DFT-r2SCAN predicts that Ir6FeCr2 in Fmmm has a Cr 3d electron count per atom (filled states) of 5.0, a centre of gravity of the occupied Cr 3d states with respect to the Fermi energy of -2.27 eV, a Fe 3d electron count per atom (filled states) of 6.5, a centre of gravity of the occupied Fe 3d states with respect to the Fermi energy of -3.38 eV, an Ir 5d electron count per atom (filled states) of 7.9 and a centre of gravity of the occupied Ir 5d states with respect to the Fermi energy of -3.56 eV.

DFT-r2SCAN predicts that Cu5AgF12 in P-1 has a shear modulus G of 25.3 GPa, an E of 68.3 GPa, a Poisson's ratio (μ) of 0.35, a crystallographic density Dx of 5.01 g/cm^3, a bulk modulus B of 72.9 GPa and a universal anisotropy index A^U of 2.9.

DFT-r2SCAN predicts that ErTiSi in P4/nmm has a μ_net without 4f moments of 0.48 μB per formula unit, a μ₀M (excl. 4f moments) of 0.093 T and a percentage spin polarisation at EF without 4f moments of -29.

r²SCAN+U predicts that VCrF5 in C2/c has a c-axis hole mass mh,c of 2.7 m0 and a hole mass along the b-axis of 18 m0.

r²SCAN with spin–orbit coupling gives GaPt2Ti2Sb in I-42d a SOC-induced valence-band spin splitting of 0.00 meV and a conduction band spin-splitting energy of 0.00 meV.

r²SCAN shifted to the HSE06 gap gives ZnSbAsO6 in P-31c a refractive index extrapolated to infinite wavelength of 1.93, an ε_inf of 3.73, a n at 589 nm of 1.96, a birefringence Δn at long wavelengths of 0.077, an optical birefringence at 589 nm of 0.077 and a Vd of 41.

DFT-r2SCAN gives Cd2RbF6 in P-31m a ħω_p (intraband, unscreened) of 0.32 eV, a minimum unscreened ħω_p over polarizations of 0.09 eV, a lowest plasmon excitation energy of 0.75 eV, a width of the transparency window above the plasmon of 0.30 eV, an opaque-surface solar absorptance α_sol of 77 % and a daylight transmittance of a 10 nm film of 90 %.

DFT-r2SCAN gives Al7AgLa2 in P-4m2 a shear modulus G of 42.6 GPa, an E of 108 GPa, a Poisson's ratio (μ) of 0.26, a crystallographic density Dx of 4.51 g/cm^3, a bulk modulus B of 74.9 GPa and a universal anisotropy index A^U of 0.13.

r²SCAN+rVV10 predicts that PdRb2Se2 in Immm has an electron effective mass of 0.71 m0.

r²SCAN+rVV10 gives C18H32O22Y2 in P-1 a bulk elastic modulus of 26 GPa.

DFT-r2SCAN gives ZnCu2SiTe2Se2 in C2 an elastic constant C11 of 102 GPa, an elastic constant C12 of 50.5 GPa, an elastic constant C13 of 38.1 GPa, an elastic constant C22 of 88.3 GPa, an elastic constant C23 of 50.7 GPa and an elastic constant C33 of 99.9 GPa.

DFT-r2SCAN predicts that SnAg3Y4 in I4/mmm has a bulk elastic modulus of 71 GPa.

DFT-r2SCAN predicts that La2NiIr3Sb4 in P-4m2 has a Fermi-level density of states of 0.64 per eV per atom.

r²SCAN shifted to the HSE06 gap predicts that Be2Ag2KF7 in R32 has a refractive index extrapolated to infinite wavelength of 1.50, an ε_inf of 2.26, a n at 589 nm of 1.52, a birefringence Δn at long wavelengths of 0.023, an optical birefringence at 589 nm of 0.025 and a Vd of 52.

r²SCAN+rVV10 predicts that C12H11N3O5 in P21 has an electron effective mass of 18.00 m0.

DFT-r2SCAN gives MgSrGe2 in Pnma a reflectance (λ = 450 nm) of 50 %, a reflectance (λ = 550 nm) of 42 %, a reflectance (λ = 633 nm) of 42 % and a reflectance (λ = 650 nm) of 43 %.

DFT-r2SCAN gives Ag2CeLaO2Se2 in P4mm a mh (∥ ab) of 46 m0.

DFT-r2SCAN gives In2RhGd in Cmcm an EFG tensor eigenvalue Vzz for Gd of 14.2 ×10²¹ V/m², a ηQ(Gd) of 0.82, an unsigned quadrupole coupling constant (QCC) of Gd of 436 MHz, a Gd NQR frequency ν_NQR (highest line) of 241 MHz, an EFG tensor eigenvalue Vzz for Rh of 6.42 ×10²¹ V/m² and a ηQ(Rh) of 0.62.

DFT-r2SCAN gives Zn2Ag2La3Si4 in Immm an elastic constant C44 of 63.4 GPa, an elastic constant C55 of 71.8 GPa and an elastic constant C66 of 58.8 GPa.

r²SCAN+rVV10 gives GaAgTe2 in R3m an Ag 4d partial density of states at the Fermi level per eV per Ag atom of 0.098, a Ga 4s partial density of states at the Fermi level per eV per Ga atom of 0.060, a Ga 4p partial density of states at the Fermi level per eV per Ga atom of 0.069, a Te 5s partial density of states at the Fermi level per eV per Te atom of 0.011 and a Te 5p partial density of states at the Fermi level per eV per Te atom of 0.23.

r²SCAN+rVV10 predicts that AuFr2Cl4 in P4/mmm has a mh (∥ ab) of 10 m0.

r²SCAN+rVV10 predicts that GaSr2SbP in P21/m has an intraband plasma frequency of 2.22 eV, an rms band velocity at the Fermi level of 3.65 ×10⁵ m/s, a figure of merit ρ0λ of 38.6 ×10⁻¹⁶ Ω m², a ħω_p,min of 0.68 eV, a Drude plasma energy (maximum over directions) of 3.38 eV and a ρλ along the most favorable axis of 16.8 ×10⁻¹⁶ Ω m².

DFT-r2SCAN predicts that Ir4FeTi5 in P4/mmm has a μ_Fe of 1.71 μB.

r²SCAN+rVV10 predicts that Zr2NiSe6 in C2/m has a reflectance (λ = 450 nm) of 31 %, a reflectance (λ = 550 nm) of 32 %, a reflectance (λ = 633 nm) of 31 % and a reflectance (λ = 650 nm) of 32 %.

r²SCAN+rVV10 gives AgP15 in P-1 a hole mass mh at 24 degrees from [11−1] of 0.45 m0, a hole mass mh at 10 degrees from [011] of 0.79 m0 and a hole mass mh at 21 degrees from [1−11] of 7.5 m0.

r²SCAN+U gives VZrKF7 in Pnna an elastic constant C44 of 14.1 GPa, an elastic constant C55 of 33.8 GPa and an elastic constant C66 of 16.0 GPa.

DFT-r2SCAN predicts that TaNi4B2 in Cmmm has a Fermi-level density of states of 0.71 per eV per atom.

r²SCAN shifted to the HSE06 gap predicts that CsAsIF3 in C2/m has a direct absorption onset at α = 1 μm⁻¹ of 4.42 eV, a theoretical excess of the optical onset over the energy gap of 0.23 eV, a direct absorption onset at α = 10 μm⁻¹ of 4.92 eV, a direct contribution to the absorption coefficient at 589 nm of 0.00 per μm and an ideal PCE at 0.5 μm absorber thickness (direct transitions only) of 0.0 %.

DFT-r2SCAN gives Ni2PaH6 in P6/mmm a reflectance (λ = 450 nm) of 39 %, a reflectance (λ = 550 nm) of 40 %, a reflectance (λ = 633 nm) of 38 % and a reflectance (λ = 650 nm) of 37 %.

DFT-r2SCAN gives TaNb4Mo5 in P4/mmm a ħω_p (intraband, unscreened) of 8.02 eV, a minimum unscreened ħω_p over polarizations of 7.74 eV, a lowest plasmon excitation energy of 11.01 eV, a −Re(ε)/Im(ε) at a wavelength of 633 nm of 0.18, an opaque-surface solar absorptance α_sol of 32 % and a daylight transmittance of a 10 nm film of 22 %.

DFT-r2SCAN gives BaFeAl3 in Pm-3m an E_form of -0.17 eV atom⁻¹.

r²SCAN shifted to the HSE06 gap predicts that SnCdF6 in R-3 has a direct absorption onset at α = 1 μm⁻¹ of 6.85 eV, a theoretical excess of the optical onset over the energy gap of 0.60 eV, a direct absorption onset at α = 10 μm⁻¹ of 7.30 eV, a direct contribution to the absorption coefficient at 589 nm of 0.00 per μm and an ideal PCE at 0.5 μm absorber thickness (direct transitions only) of 0.0 %.